Computed values

| Formula | Symmetry | System | Theory | Remark | Result |
|---|---|---|---|---|---|
| RhBe₇Cd₁₆O₂₄ | P1, triclinic | - | HSE06 | - | calculated bandgap energy 0.8 eV |
| Zr4BN2 | P4122 | - | r2SCAN | - | formation enthalpy -1.3 eV/atom |
| In₁₅ScSb₁₆ | Cm, monoclinic | - | r2SCAN+rVV10 | - | V/N 35 Å^3/atom |
| CrMg₂₄Ca₇O₃₂ | C2/m, monoclinic | - | r2SCAN0 | the magnetic order is undecided | total magnetic moment per atom 0.1 μB per atom |
| TaHf₂N₄ | Fd-3m, cubic | (100) facet | r2SCAN | - | hydrogen adsorption energy calculated with the r²SCAN functional -0.75 eV; sulfur adsorption energy calculated with the r²SCAN functional -2.15 eV; E_ads(H) − E_ads(S) (r2SCAN) 1.40 eV |
| Co₂UEr₂ | C2/m, monoclinic | - | r2SCAN | - | V/N 20 Å^3/atom |
| Au₃BaLi₂ | Cmcm, orthorhombic | (100) facet | PBEsol | - | surface energy σ 0.7 J m-2 |
| Mn | P4132 | (211) surface | r2SCAN | - | surface energy σ 1.8 J m-2 |
| FeMnZr | Amm2, orthorhombic | - | PBEsol | - | V/N 14 Å^3/atom |
| ZrGa2 | Cmmm | (010) surface | RPBE | on (010), next to Ga and Zr | RPBE energy barrier for N₂ dissociation from the molecularly adsorbed state 1.89 eV; activation barrier E_a for dissociating gaseous N₂ on the surface, calculated with the RPBE functional 1.46 eV; RPBE energy of N₂ fragments coadsorbed on neighboring sites -0.84 eV; RPBE transition-state energy for N₂ dissociation 1.46 eV |
| Zn₂CdTe₃ | Cc, monoclinic | - | HSE06 | - | calculated bandgap energy 1.9 eV |
| La4Ti3O12 | R-3 | - | r2SCAN for the defects, against the other code's G0W0 band edges | - | n-type Fermi-level limit below the G₀W₀ conduction band edge 0.39 eV |